Computed values

We ran r²SCAN+SOC on B3Ir(11-20) in #194 (t_film = 5.8 Å) (remark: doubtful) and found that its density of states within about 0.2 eV of the Fermi level is 0.301 states/eV per atom. When Nb5Ta2 in #166 is calculated with HSE06, the density of states within about 0.2 eV of the Fermi level is 1.143 states/eV per atom.